Calculated properties

Calculations on strontium at the aluminum position in GaAlSb$_{2}$ in P$\bar{4}$m2, No. 115 (chemically ordered alloy) with r2SCAN+rVV10 yield a Sr–Sb nearest-neighbour bond length for charge 0 of 3.05 angstrom, a strontium displacement from the lattice site in the 0 charge state of 0.99 angstrom, a Sr–Sb nearest-neighbour bond length for charge -1 of 3.10 angstrom and a strontium displacement from the lattice site in the -1 charge state of 1.03 angstrom.